## Si(111) with all top-layer Si atoms singly H-terminated, reaction Si-H* + SiCl4 → Si-SiCl3* + HCl (ligand exchange on a hydrogen-ended surface), computational cell spanning 1.15 nm^2
transition-state theory on HSE06-D3(BJ)//r2SCAN+rVV10 with a CCSD(T) cluster correction results
remark: not checked against measurements
log10 of the barrier-crossing rate in s⁻¹ per vacant site from the gas phase at 100 °C and 1 Torr: -33.0
log10 of the barrier-crossing rate in s⁻¹ per vacant site from the gas phase at 200 °C and 1 Torr: -25.5
log10 of the barrier-crossing rate in s⁻¹ per vacant site from the gas phase at 300 °C and 1 Torr: -20.6
log10 of the barrier-crossing rate in s⁻¹ per vacant site from the gas phase at 400 °C and 1 Torr: -17.2
log10 of the first-order rate constant in s⁻¹ for barrier crossing from the adsorbed state at 100 °C: -26.2
log10 of the first-order rate constant in s⁻¹ for barrier crossing from the adsorbed state at 200 °C: -17.9

## amorphous SiO2 slab with an areal density of 4.1 OH per nm², etch step (*O)3Si(OH) + HI(g) → (*O)3SiI + H2O(g) (HI replacing OH), site with one Si atom initially bonded to four O atoms (1.59, 1.61, 1.64, 1.65 Å), 1.45 nm² surface cell
transition-state theory on r2SCAN+rVV10 results
remark: this method missed its lab check on barriers; a lower path may exist; one patch of a glass that a learned potential made; one site of one small amorphous model; the surface is metastable, as it has a lower form
log10 r (r in s⁻¹ per free site) from the gas phase at 1 Torr, 25 °C: -20.7
log10 r (r in s⁻¹ per free site) from the gas phase at 1 Torr, 250 °C: -10.7
log10 r (r in s⁻¹ per free site) from the gas phase at 1 Torr, 600 °C: -5.3
log10 of the first-order rate constant in s⁻¹ for reaction of the adsorbed reactant at 25 °C: -16.7
log10 of the first-order rate constant in s⁻¹ for reaction of the adsorbed reactant at 250 °C: -4.0
log10 of the first-order rate constant in s⁻¹ for reaction of the adsorbed reactant at 600 °C: 2.8